First-principles data

compound; space group; case; method; remark; binding energy (of the most stable configuration found, positive if they attract) [eV]
copper; #225; pair of substitutional tantalum (replacing copper) and interstitial oxygen atoms, supercell size: 108 sites; RPBE on rescaled r2SCAN geometries; not checked against measurements; 1.043